Calculated properties

compound  system  method  remark  activation barrier (from the adsorbed state) [eV]  transition-state energy (relative to the separated reactants) [eV]  reverse barrier (from the adsorbed products) [eV]  overall barrier (largest rise from any state to a later one, desorption included) [eV]
α-cristobalite SiO2(101) at a surface fluorine density of 4.9 nm⁻²  ligand transfer F* + HBr → Br* + HF, which hands Br to a top Si atom (originally bonded to 3 O and 1 F), periodic surface cell, 1.63 nm² in area  HSE06-D3(BJ)//r2SCAN+rVV10  r2SCAN+rVV10 missed its lab check on barriers  1.85  1.60  1.30  1.85